{"formula": "ScAgTiS4", "sg": "Imma, #74", "xc": "PBEsol", "E_form [eV per atom]": -1.32}
{"formula": "Sr3Sc2O5Se", "sg": "P4/mmm, #123", "xc": "MACE-MPA-0 (machine-learned potential)", "E_form [eV per atom]": -3.08}
{"formula": "KMg4Sb3", "sg": "P4/mmm, #123", "xc": "r2SCAN", "E_form [eV per atom]": -0.59}
{"formula": "TiPdSi", "sg": "P-6m2, #187", "xc": "PET-OMAD-S (machine-learned potential)", "E_form [eV per atom]": -0.79}
{"formula": "ZrRhPdAl", "sg": "F-43m, #216", "xc": "LDA", "E_form [eV per atom]": -0.87}
{"formula": "Li2TlAsO4", "sg": "I-42m, #121", "xc": "optB86b-vdW", "remark": "doubtful: it includes the strain energy of another functional's geometry", "E_form [eV per atom]": -1.67}
{"formula": "CdY2Ag", "sg": "P4/mmm, #123", "xc": "PBEsol", "E_form [eV per atom]": -0.36}
{"formula": "LiZrPtGa", "sg": "F-43m, #216", "xc": "PBEsol", "E_form [eV per atom]": -0.86}
{"formula": "SrCaNBr", "sg": "R-3m, #166", "xc": "revTPSS", "E_form [eV per atom]": -1.44}
{"formula": "InGa2AlP4", "sg": "Pmm2, #25", "xc": "rVV10", "remark": "doubtful: it includes the strain energy of another functional's geometry", "E_form [eV per atom]": -0.41}
{"formula": "TiCuGe", "sg": "P-62m", "xc": "r²SCAN-L", "E_form [eV per atom]": -0.37}
{"formula": "Mg4Rh3Cu", "sg": "R-3m", "xc": "PBEsol", "E_form [eV per atom]": -0.35}
{"formula": "CdHg6Te7", "sg": "R3m, #160", "xc": "r2SCAN", "E_form [eV per atom]": -0.25}
{"formula": "LaNiO3", "sg": "R-3c, #167", "xc": "r2SCAN", "E_form [eV per atom]": -2.49}
{"formula": "Ti2AlN", "sg": "R3m, #160", "xc": "r2SCAN", "E_form [eV per atom]": -1.27}
{"formula": "Zn4SeTe3", "sg": "R3m", "xc": "PET-OMAD-S (machine-learned potential)", "E_form [eV per atom]": -0.45}
{"formula": "Ta2RhCo", "sg": "P4/mmm, #123", "xc": "PET-OMat-S (machine-learned potential)", "E_form [eV per atom]": -0.30}
{"formula": "CH2As4", "sg": "Pm, #6", "xc": "LDA", "remark": "doubtful: it includes the strain energy of another functional's geometry", "E_form [eV per atom]": 0.35}
{"formula": "TiPtAuCu", "sg": "I-4m2", "xc": "PBEsol", "E_form [eV per atom]": -0.51}
{"formula": "Mo3Al5", "sg": "Cmmm, #65", "xc": "BEEF-vdW", "remark": "doubtful: it includes the strain energy of another functional's geometry", "E_form [eV per atom]": -0.17}
{"formula": "NiCo2Al3", "sg": "P4/mmm, #123", "xc": "AM05", "E_form [eV per atom]": -0.63}
{"formula": "Cs3RbAu4", "sg": "Pm-3m, #221", "xc": "PBEsol", "E_form [eV per atom]": -0.09}
{"formula": "Cr2NiAu3Pd2", "sg": "Fmmm, #69", "xc": "SevenNet-0 (machine-learned potential)", "E_form [eV per atom]": 0.03}
{"formula": "W2IrPt", "sg": "Pmm2", "xc": "r2SCAN", "E_form [eV per atom]": -0.28}